G₀W₀@r2SCAN+U with spin-orbit coupling gives spinel iron(II) orthogermanate (start: r²SCAN+U) a band gap by G0W0 from r2SCAN+U with spin-orbit coupling of 1.97 eV and a splitting of the conduction edge between the spins by G0W0 from r2SCAN+U with spin-orbit coupling of 0.00 eV.